{"formula": "trigonal Co3Ni4Ga5", "sg": "P-3m1, #164", "xc": "r2SCAN", "formation energy per atom [eV per atom]": -0.26}
{"formula": "tetragonal LaAgTa2O7", "sg": "P4_122, #91", "xc": "r2SCAN", "formation energy per atom [eV per atom]": -2.94}
{"formula": "orthorhombic CdPt3O6", "sg": "Cmmm, #65", "xc": "r2SCAN", "formation energy per atom [eV per atom]": -0.84}
{"formula": "triclinic (As4SeS2)(As4S3)2", "sg": "P-1, #2", "xc": "r2SCAN+D4", "formation energy per atom [eV per atom]": -0.12}
{"formula": "CaPt", "sg": "P4/mmm", "xc": "r2SCAN", "formation energy per atom [eV per atom]": -0.92}
{"formula": "monoclinic Ag2BeSiO4", "sg": "Pc, #7", "xc": "r2SCAN", "formation energy per atom [eV per atom]": -1.93}
{"formula": "triclinic K8Ag8Mg8HfSn7O32", "sg": "P1, #1", "xc": "r2SCAN+rVV10", "formation energy per atom [eV per atom]": -1.95}
{"formula": "cubic TcIn26P26Se", "sg": "F-43m, #216", "xc": "r2SCAN+rVV10", "formation energy per atom [eV per atom]": -0.32}
{"formula": "orthorhombic HfZnGa5P7", "sg": "C222, #21", "xc": "r2SCAN", "formation energy per atom [eV per atom]": -0.51}
{"formula": "rhombohedral Be6BCl3F12", "sg": "R-3m, #166", "xc": "r2SCAN", "formation energy per atom [eV per atom]": -3.06}
{"formula": "monoclinic BaCuAuO4", "sg": "C2/c, #15", "xc": "HSE06", "formation energy per atom [eV per atom]": -1.08}
{"formula": "CaYSc2Si2S2", "sg": "Pmmn", "xc": "r2SCAN", "formation energy per atom [eV per atom]": -1.62}
{"formula": "rhombohedral Li2Zr5N6", "sg": "R-3m, #166", "xc": "r2SCAN", "formation energy per atom [eV per atom]": -1.69}
{"formula": "CuPSe2", "sg": "Pbcn", "xc": "r2SCAN+rVV10", "formation energy per atom [eV per atom]": -0.20}
{"formula": "TlGa2AlAs4", "sg": "I-4", "xc": "HSE06", "formation energy per atom [eV per atom]": -0.34}
{"formula": "cubic PdSbAs", "sg": "P2_13, #198", "xc": "r2SCAN", "formation energy per atom [eV per atom]": -0.34}
{"formula": "orthorhombic Na2LaO(PO4)", "sg": "Pna2_1, #33", "xc": "PBEsol", "formation energy per atom [eV per atom]": -2.60}
{"formula": "rhombohedral FrLuO2", "sg": "R-3m, #166", "xc": "r2SCAN+rVV10", "formation energy per atom [eV per atom]": -2.84}
{"formula": "monoclinic La2NiCu2", "sg": "C2/m, #12", "xc": "r2SCAN", "formation energy per atom [eV per atom]": -0.22}
{"formula": "normal spinel Mg2TiO4", "xc": "PBEsol", "formation energy per atom [eV per atom]": -2.95, "experimental value": "formation enthalpy -2165 kJ/mol, or -3.2056 eV/atom (298 K)"}
{"formula": "monoclinic Be4Ga8Sn4As16H", "sg": "P2, #3", "xc": "r2SCAN", "formation energy per atom [eV per atom]": -0.29}
{"formula": "hexagonal Mg2Ru", "sg": "P-62m, #189", "xc": "r2SCAN", "formation energy per atom [eV per atom]": 0.11}
{"formula": "monoclinic Ca5ZnO6", "sg": "C2/m, #12", "xc": "r2SCAN", "formation energy per atom [eV per atom]": -2.90}
{"formula": "tetragonal Sc2Mg7Sn", "sg": "P4/mmm, #123", "xc": "BEEF-vdW", "formation energy per atom [eV per atom]": -0.12}